DFT results

- KBiTe2 (space group R-3m), (11-20) surface, 9.0 Å film: HSE12 electron affinity 2.86 eV
- scandium(III) selenide (Sc₂Se₃) (space group #164), nanosheet, 2-layer: SCAN+rVV10 electron affinity 4.94 eV
- ordered Pt₃Ge₁.₅Si₀.₅ (space group #38), (010) surface, 3.5-Å-thick slab: r2SCAN+SOC electron affinity 4.90 eV
- Pt₂HfS₃Se₃ (space group #8), nanosheet, 2-layer: r2SCAN+rVV10 (remark: doubtful) electron affinity 5.07 eV
- ScSH (space group #187), (11-20) surface, 6.9-Å-thick slab: HSE03 electron affinity 3.52 eV
- CeBaN₂ (space group #194), (11-20) surface, 9.1-Å-thick slab: SG4 electron affinity 1.10 eV
- ordered W₀.₅Mo₀.₅Te₂, nanosheet: HSE06 hybrid DFT electron affinity 3.68 eV
- MoWS₃Se (space group #26), nanosheet, 3-layer: r2SCAN+D3(BJ) (remark: doubtful) electron affinity 5.01 eV
- Pb3CdTe4 (space group R-3m), (11-20) surface, 9.0 Å film: r2SCAN meta-GGA electron affinity 3.83 eV
- chalcopyrite In₀.₅Ga₀.₅Sb, (110) surface, 11.2-Å-thick slab: MS-PBEl electron affinity 3.91 eV
- ordered Bi₂S₁.₅Se₁.₅ (space group #26), (110) surface, 7.8-Å-thick slab: BEEF-vdW electron affinity 4.41 eV
- Y2NBi (space group P4/nmm), (100) surface, 4.5 Å film: HSE06 hybrid DFT electron affinity 2.60 eV
- silver tetrachloroaurate (AgAuCl₄), nanosheet: HSE06 hybrid DFT electron affinity 5.57 eV
- hexagonal potassium bismuthide (space group #194), (0001) surface, 16.3-Å-thick slab: MS1 electron affinity 1.92 eV
- gadolinium pyrosilicate (Gd₂Si₂O₇) (space group #14), (010) surface, 11.0-Å-thick slab: DFT (PBEsol) electron affinity 3.25 eV
- Zn₃Mg₂STe₄ (space group #160), (11-20) surface, 8.6-Å-thick slab: HSE06 hybrid DFT electron affinity 3.03 eV
- AlAgMg₂S₄ (space group #121), (100) surface, 5.7-Å-thick slab: HSE06 hybrid DFT electron affinity 4.21 eV
- GaIn₃Se₃S, nanosheet: HISS electron affinity 4.08 eV
- Ga₂InAs₂Sb (space group #119), (100) surface, 4.2-Å-thick slab: DFT-LDA electron affinity 4.07 eV
- KCdBiCl6 (space group P312), (11-20) surface, 6.9 Å film: r2SCAN meta-GGA electron affinity 3.55 eV
- HgBeS₂ (space group #33), (100) surface, 16.0-Å-thick slab: r2SCAN+SOC electron affinity 4.15 eV
- TaBa₂RbO₅ (space group #71), (100) surface, 8.1-Å-thick slab: HSE06 hybrid DFT electron affinity 0.82 eV
- GeSi₅ (space group #11), (010) surface, H-passivated thin film, t = 7.7 Å: DFT (PBEsol) electron affinity 3.56 eV
- SrScAgSeTe2 (space group Cmcm), (110) surface, 8.1 Å film: DFT-LDA electron affinity 3.90 eV